First-principles data

The reaction HF(g) → HF(surface, split or whole) on reconstructed NH₂-bearing α-cristobalite SiO₂(101) carrying 2.5 adsorbed HF per nm² (1.63 nm² supercell) was studied in RPBE//r2SCAN+rVV10 (remark: not checked against measurements; the surface is metastable, as it has a lower form), where its mean differential reaction energy over the range from zero to this coverage equals -1.04 eV and its ΔEr averaged over the coverage interval starting at 1.2 nm⁻² and ending at this coverage equals -1.05 eV.